* amorphous GaZnO_x (Ga/Zn = 2/1), H on metal at an O vacancy holding two H (charge +2): HSE06 on r2SCAN geometries (remark: such values missed their lab check, which had only other elements; a learned potential made the glass; some sites include a lasting rearrangement of the glass) unsigned quadrupolar coupling C_Q of the ²H nucleus, average of 8 sites 0.076 MHz, smallest absolute ²H quadrupole coupling constant C_Q among 8 sites 0.060 MHz, highest absolute value of C_Q(²H) across 8 sites 0.095 MHz, 1σ dispersion in the magnitude of C_Q (e²qQ/h) for ²H over 8 sites 0.012 MHz, size of the quadrupole coupling C_Q of ²H, mean over the 4 sites where it's bonded to 2 Ga 0.070 MHz, ²H NQCC magnitude abs(C_Q), averaged over the 4 sites where it is bonded to 1 Ga and 1 Zn 0.083 MHz
* AsH3 adsorbed at the hydroxylated (111) facet of bixbyite-structured In2O3 bearing 3.4 bridging OH groups per nm², adsorbed without dissociation, 0.56/nm²: r2SCAN+rVV10 E_def(surface) 0.07 eV, adsorbate preparation energy 0.03 eV, interaction energy between the deformed adsorbate and the deformed surface -0.65 eV, nonlocal vdW term of the adsorption energy -0.20 eV, ΔZPE_ads 0.06 eV, top harmonic vibrational wavenumber of the adsorbate 2263 cm-1
* gallium nitride (GaN), lithium at the gallium position next to scandium at the gallium position, charge 0, spin 1, about Cs symmetry, nucleus: Ga with 4 N at 1.93 to 1.94 Å, 1.94 Å from the atom with the most spin, mean of 2 alike: hybrid DFT (HSE06) (remark: the isotropic part lacks core polarization) Fermi contact term for ⁶⁹Ga -52.2 MHz, axial hyperfine coupling constant b of ⁶⁹Ga (with A∥ = a + 2b) 0.58 MHz
* amorphous GaZnO_x (Ga/Zn = 1/5), O atom (bonded to 5 Zn at 1.98 to 2.20 Å), melt-quench model no. 7, without defects: r2SCAN with semicore states (remark: such values missed their lab check; a learned potential made the glass) C_Q (e²qQ/h) of ¹⁷O 2.21 MHz
* SiO2(101) (α-cristobalite, 4.9 single silanols/nm²), band of the antisymmetric C-H stretch of CH3 bonded to N (the higher in wavenumber of 2 such; 6 modes per cell) at the reacting site after the step B-O-H* + Hf(NMe2)4 → B-O-Hf(NMe2)3* + HNMe2 (earlier: BCl3 binds at O-H and loses Cl as HCl, then H2O replaces the grafted group's Cl with OH, releasing HCl (twice)), cell covering 1.6 square nanometres: rev-vdW-DF2 (remark: not checked against measurements; the product may have lower forms) IR intensity per cell with the field normal to the surface 28 km/mol
* Pd_2/β-Si3N4(10-10) with surface NH2 and NH densities of 4.5 and 4.5 nm⁻², respectively, minimum-energy configuration found, non-reacted with the surface: HSE06+D3(BJ)//r2SCAN+rVV10 (remark: the same calculation in r2SCAN+rVV10 missed its lab check; may include a change of the surface itself) island binding energy per atom with respect to well-separated adatoms (> 0 if bound) 0.14 eV, energy required to detach a single atom from the cluster onto the bare surface as an isolated adatom 0.27 eV
* growth of solid TiSi2 from vapor-phase reactants (4 TiF4 + 6 SiH2I2 → TiSi2 + 3 TiI4↑ + 4 SiF4↑ + 6 H2↑): CCSD(T) with measured sublimation enthalpies and rev-vdW-DF2's formation energy of the solid enthalpy of reaction at 298 K -8.31 eV
* amorphous In-Zn oxide (In:Zn = 1:5), Zn atom (bonded to 5 O; 3.74 Å from the defect) at interstitial H (charge -1; as H on metal; nearest metals Zn at 1.7 Å, In at 1.9 Å, Zn at 2.7 Å, Zn at 2.8 Å and Zn at 3.0 Å): LAK on r2SCAN geometries (remark: such values missed their lab check; a learned potential made the glass; usually not the lowest form at this charge; includes a lasting rearrangement of the glass; the sign means little, as η is near 1) zinc-67 quadrupolar coupling C_Q -11.5 MHz
* single Mg atom on freestanding 1H-phase MoTe2 monolayer with two Te vacancies on opposite faces at nearest sites: rev-vdW-DF2 on r2SCAN+rVV10 geometries (remark: not checked against measurements; may not be converged; assumes that the spin changes freely; leaving the opening costs more) energy barrier for passing through the monolayer from the landing site 0.94 eV
* sinoite (disilicon dinitride oxide), carbon at the nitrogen position next to carbon at the nitrogen position, lowest-energy configuration for each charge state: hybrid DFT (HSE06) (remark: the supercell may bias an open shell's anisotropy; not checked against measurements) biaxial strain coefficient of the formation energy, (001) plane, tensile strain positive, charge state q = 0 -97 meV/%, formation energy change per unit tensile strain under [100] uniaxial stress, defect charge 0 -15 meV/%
* aqueous-phase scission of the silicon–oxygen bond in Si(OSiH3)(OH)2-OSiH3 (a molecular model for SiO2) by the F⁻ ion, A-type (associative) path, +1 explicit H2O, 1 M etchant: r2SCAN-D4/SMD//B3LYP-D4 (remark: this method missed its lab check; with so few waters the barrier may be far off) free energy of activation ΔG_act (25 °C, max. rise from reactants or any prior minimum) 46.4 kJ/mol, log10 of the pseudo-first-order Eyring rate constant per bond in s⁻¹ at 25 °C and 1 mol/L etchant 4.7
* pristine platinum (111) substrate, N atom (in C6H18N3Si; bonded to 2 C and Si, and to Pt of the surface; one of 2 alike) of reacted SiH(NMe2)3 (split into C6H18N3Si (on Pt) and H (on Pt)), adsorption density 0.94 nm⁻²: r2SCAN ΔSCF on r2SCAN+rVV10 geometries (remark: its lab check passed, but had no case like this; other products may be lower) binding energy of the N 1s photoemission line (zero at the Fermi level, calibrated using one measured line) 398.96 eV
* F-43m BAs with [Sn_B] = 2.3×10²¹ cm⁻³ (6.25% of B sites), periodic neutral impurities, r2SCAN lattice of the undoped host, spin-orbit coupling neglected: LAK on r2SCAN geometries (remark: the same calculation in HSE06 missed its lab check) theoretical dopant-induced band-gap change ΔEg between host-derived band edges -0.253 eV
* aluminum nitride (AlN), scandium at the aluminum position next to a vacant aluminum site, spin state with total moment 1 μB for defect charge -2 and 0 μB for defect charge -3, metastable form of the defect at charge -2: DD-r2SCAN (remark: such values missed their lab check) 0 K emission peak width (FWHM) for capture of a CBM electron by the -2 charge state 0.55 eV, 0 K emission peak width (FWHM) for capture of a VBM hole by the -3 charge state 0.50 eV
* amorphous solid Ir48Ta12N40, static configuration from a melt quench: LDA + Kubo-Greenwood on PBEsol geometries (remark: the same calculation in r2SCAN missed its lab check on glasses; some light atoms bonded to each other; its elements have begun to separate, so it may depend on the cell's size; not fully relaxed; a learned potential made the glass) residual electrical resistivity ρ_res 219 uOhm cm
* gas-phase dissociative electron attachment e⁻ + Y(NH2)(OiPr)2 → Y(NH2)(OiPr) + OiPr⁻: B2GP-PLYP-D3(BJ)//ωB97X-D3(BJ) (remark: not checked against measurements) thermochemical threshold at 0 K 3.16 eV
* added Co atom in a-Sc2O3, midgap Fermi level: HSE06 on r2SCAN geometries (remark: not checked against measurements; a learned potential made the glass) lowest-energy charge state 2 e
* pristine ruthenium (0001) substrate, C atom (bonded to 3 H and C; one of 2 alike) of intact adsorbed HNEt2, adsorption density 0.99 nm⁻²: RPBE ΔSCF on r2SCAN+rVV10 geometries (remark: not checked against measurements) core-level C 1s binding-energy shift (relative to C bonded to 3 H and C in gaseous HNEt2, after adding the adsorbate-free surface's work function) -0.93 eV
* ScI3* → ScI2* + I* on Al-precovered Al/Sc-terminated Al3Sc(111) (16.4 Al/nm²), 1.16 nm² of surface per periodic cell: r2SCAN+rVV10//rev-vdW-DF2 (remark: the same calculation in rev-vdW-DF2 missed its lab check on clean surfaces' barriers; the surface itself rearranges; the barrier may be too high, as the path starts above the reactants' lowest state; the saddle has no imaginary mode on a rigid slab; the saddle is mainly another motion than the bond's breaking) forward barrier Ea,fwd, referenced to the adsorbed reactant 0.78 eV
* 4H-silicon carbide, phosphorus at the silicon position next to a vacant silicon site, at the h site of Si and the k site of Si, spin moment 1 μB in charge state -2 and 0 μB in charge state -3: DFT (r2SCAN) (remark: such values missed their lab check) structural relaxation energy of the q = -2 state from the atomic positions of the q = -3 state 0.28 eV, Huang–Rhys factor S for relaxation in charge state -2 from the geometry of charge state -3 3.6, effective vibrational quantum ħΩ at charge -2 along the generalized coordinate Q between charge states -2 and -3 65 meV, structural relaxation energy of the q = -3 state from the atomic positions of the q = -2 state 0.35 eV, Huang–Rhys factor S for relaxation in charge state -3 from the geometry of charge state -2 4.3, effective vibrational quantum ħΩ at charge -3 along the generalized coordinate Q between charge states -2 and -3 73 meV
* gaseous FeCl(CO)3, name: tricarbonylchloroiron: G0W0@ωB97X-D3(BJ)//ωB97X-D3(BJ) (remark: not checked against measurements; a ground state's spin is unsure) EB of occupied level 1 (numbered from the HOMO, degenerate levels grouped) 8.5 eV, EB of occupied level 2 (numbered from the HOMO, degenerate levels grouped) 8.7 eV, EB of occupied level 3 (numbered from the HOMO, degenerate levels grouped) 8.9 eV, EB of occupied level 4 (numbered from the HOMO, degenerate levels grouped) 9.2 eV, EB of occupied level 5 (numbered from the HOMO, degenerate levels grouped) 9.4 eV, EB of occupied level 6 (numbered from the HOMO, degenerate levels grouped) 9.6 eV
* gas-phase dissociative electron attachment e⁻ + Cr(CO)5(SMe2) → Cr(CO)5⁻ + Me2S: PBE0-D3(BJ)//ωB97X-D3(BJ) (remark: not checked against measurements) thermochemical threshold at 0 K -0.75 eV
* Ir(C2H4)2(acac) adsorbed on Ir(111) precovered with 5.6 CO per nm², 1.61 nm² cell, acac: acetylacetonate: rev-vdW-DF2 net Bader charge of the adsorbate 0.22 e, ΔWF on adsorption -0.98 eV, top harmonic vibrational frequency of the adsorbed species 3126 cm-1
* reaction Co(tmeda)Cl2* + Si* → Co(tmeda)Cl* + SiCl* on Si-terminated CoSi2(111), tmeda: tetramethylethylenediamine: harmonic transition-state theory on r2SCAN+rVV10//rev-vdW-DF2 (remark: the same calculation in rev-vdW-DF2 missed its lab check on barriers; the barrier may be too low, as DFT didn't follow the whole path; a lower minimum lies just before the saddle) base-10 logarithm of the per-site forward rate constant in s⁻¹ at 200 °C and unit coverages 5.9, base-10 logarithm of the per-site forward rate constant in s⁻¹ at 300 °C and unit coverages 6.8, base-10 logarithm of the per-site forward rate constant in s⁻¹ at 400 °C and unit coverages 7.4